We ran EAM (force field) on tetragonal CoPt2Al5 (space group I4/mmm, no. 139) and found that its min. optical phonon freq. at Γ (imag. as negative) is 90.31 cm^-1.

When tetragonal PbHgS2 (space group P4/mmm, no. 123) is calculated with GGA-PBEsol, the min. optical phonon freq. at Γ (imag. as negative) is 30.92 cm^-1.

When trigonal Ba2MgS3 (space group P-3m1, no. 164) is calculated with SevenNet-0 (machine-learned potential), the min. optical phonon freq. at Γ (imag. as negative) is 31.79 cm^-1.

When triclinic Si20H46N2O2Zn2 (space group P-1, no. 2) is calculated with SevenNet-l3i5+D3(BJ) (machine-learned potential) (remark: doubtful: it relaxed to a cell whose proportions differ from the given one's by over 8%), the min. optical phonon freq. at Γ (imag. as negative) is 35.91 cm^-1.

When anti-CdCl2-type Cs2O (ε_biax = -1.5% in the (0001) plane) is calculated with PET-OMat-S (machine-learned potential), the min. optical phonon freq. at Γ (imag. as negative) is 52.26 cm^-1.

When triclinic C46H26Br6N8O12 (space group P-1, no. 2) is calculated with rVV10, the min. optical phonon freq. at Γ (imag. as negative) is 21.30 cm^-1.

We ran GGA-PBEsol on rhombohedral La6UO12 (space group R-3, no. 148) (ε_biax = +0.5% in the (0001) plane) and found that its min. optical phonon freq. at Γ (imag. as negative) is 89.10 cm^-1, its ⟨ε∞⟩ is 4.683, its mean long-wavelength refractive index is 2.164 and its Δn (ne − no) is -0.059.

When monoclinic Sc4As2SbSe (space group P2/m, no. 10) is calculated with PET-OMat-S (machine-learned potential), the min. optical phonon freq. at Γ (imag. as negative) is 90.14 cm^-1.

We ran GGA-PBEsol on tetragonal FeAl2B2 (space group P4/mbm, no. 127) and found that its min. optical phonon freq. at Γ (imag. as negative) is 211.1 cm^-1.

We ran MACE-MPA-0 (machine-learned potential) on tetragonal MnCu14Sn (space group P4/mmm, no. 123) and found that its min. optical phonon freq. at Γ (imag. as negative) is 71.34 cm^-1.

When Pd5PtC2 (space group C2) is calculated with MACE-MPA-0 (machine-learned potential), the min. optical phonon freq. at Γ (imag. as negative) is 54.71 cm^-1.

We ran rVV10 on C26H8I2F14N2O4 (space group P-1) and found that its min. optical phonon freq. at Γ (imag. as negative) is 29.22 cm^-1.

We ran PET-MAD-S 1.6 (machine-learned potential) on tetragonal Mg2AuGaSe4 (space group I-42m, no. 121) and found that its min. optical phonon freq. at Γ (imag. as negative) is -34.92 cm^-1.

When rhombohedral Fe6IrSi (space group R-3m, no. 166) is calculated with PET-OMat-S (machine-learned potential), the min. optical phonon freq. at Γ (imag. as negative) is 125.1 cm^-1.

When rhombohedral Al6N5Sb (space group R3, no. 146) is calculated with GGA-PBEsol, the min. optical phonon freq. at Γ (imag. as negative) is 124.4 cm^-1.

We ran PET-OMat-S (machine-learned potential) on NiCu4Al5 (space group P3m1) and found that its min. optical phonon freq. at Γ (imag. as negative) is 34.67 cm^-1.

When orthorhombic V4Au (space group Fmmm, no. 69) is calculated with PET-OMat-S (machine-learned potential), the min. optical phonon freq. at Γ (imag. as negative) is 21.67 cm^-1.

When tetragonal Ca2MgPt4Ge3 (space group P-4m2, no. 115) is calculated with PET-OMat-S (machine-learned potential), the min. optical phonon freq. at Γ (imag. as negative) is 44.59 cm^-1.

When tetragonal Cd4GeSTe4 (space group I4mm, no. 107) is calculated with SevenNet-0 (machine-learned potential), the min. optical phonon freq. at Γ (imag. as negative) is -73.42 cm^-1.

We ran GGA-PBEsol on tetragonal MgTiO3 (space group P4mm, no. 99) and found that its min. optical phonon freq. at Γ (imag. as negative) is 85.94 cm^-1, its ⟨ε∞⟩ is 4.233, its mean long-wavelength refractive index is 2.058 and its Δn (ne − no) is -0.065. Experimentally, MgTiO3 (geikielite (hexagonal), R-3) has a refractive index of 2.19 (mean index).

When orthorhombic Y3NbO7 (space group Pnma, no. 62) is calculated with GGA-PBEsol, the min. optical phonon freq. at Γ (imag. as negative) is 37.86 cm^-1, the ⟨ε∞⟩ is 4.830 and the mean long-wavelength refractive index is 2.198.

We ran GGA-PBEsol on monoclinic Au2AgPd2Zn2 (space group C2/m, no. 12) and found that its min. optical phonon freq. at Γ (imag. as negative) is 68.25 cm^-1.

When MgCoSn2 (space group Cmcm) is calculated with PET-OMat-S (machine-learned potential), the min. optical phonon freq. at Γ (imag. as negative) is 62.04 cm^-1.

We ran SevenNet-0 (machine-learned potential) on tetragonal TaCo2Al3 (space group P4/mmm, no. 123) and found that its min. optical phonon freq. at Γ (imag. as negative) is 83.72 cm^-1.

When monoclinic Y4OTe5 (space group C2/m, no. 12) is calculated with MACE-MPA-0 (machine-learned potential), the min. optical phonon freq. at Γ (imag. as negative) is -82.34 cm^-1.

When tetragonal Fe2AgMg3 (space group P4/mmm, no. 123) is calculated with HSE (remark: doubtful), the min. optical phonon freq. at Γ (imag. as negative) is -125.2 cm^-1.

When cubic HfAg3 (space group Pm-3m, no. 221) is calculated with SevenNet-0 (machine-learned potential), the min. optical phonon freq. at Γ (imag. as negative) is 97.55 cm^-1.

We ran MACE-MPA-0 (machine-learned potential) on tetragonal YbFeIn5 (space group P4/mmm, no. 123) (remark: not the ground state) and found that its min. optical phonon freq. at Γ (imag. as negative) is 60.65 cm^-1.

We ran SevenNet-l3i5 (machine-learned potential) on Cr8Co6PdPt (space group P2/m) (remark: doubtful: it relaxed to a cell whose proportions differ from the given one's by over 8%) and found that its min. optical phonon freq. at Γ (imag. as negative) is -32.33 cm^-1.

When orthorhombic V5Re6Si (space group Cmmm, no. 65) is calculated with MACE-MPA-0 (machine-learned potential), the min. optical phonon freq. at Γ (imag. as negative) is 108.6 cm^-1.

We ran MACE-MPA-0 (machine-learned potential) on trigonal CoPd3Sn4 (space group P-3m1, no. 164) and found that its min. optical phonon freq. at Γ (imag. as negative) is 69.23 cm^-1.

When rhombohedral BaRa2Ga3Si3H3 (space group R3, no. 146) is calculated with PET-MAD-S 1.6 (machine-learned potential), the min. optical phonon freq. at Γ (imag. as negative) is 46.97 cm^-1.